Computed values

InGaZnO4 in a low-density amorphous state at 4.75 g/cm³, Zn atom (bonded to 4 O at 1.92 to 2.02 Å), pristine, quenched model 3; LAK on r²SCAN geometries (remark: such values missed their lab check; a learned potential made the glass); C_Q (e²qQ/h) of ⁶⁷Zn -20.7 MHz
amorphous In-Ga-Zn oxide (In:Ga:Zn = 1:2:1), Zn atom (bonded to 5 O; 2.72 Å from the defect) at interstitial H (charge +1; as a hydroxyl; nearest metals Ga at 2.3 Å, Zn at 2.4 Å, Ga at 2.5 Å, Zn at 2.7 Å and Ga at 2.9 Å); HSE06 on r²SCAN geometries (remark: such values missed their lab check; a learned potential made the glass); C_Q (e²qQ/h) of ⁶⁷Zn 29.7 MHz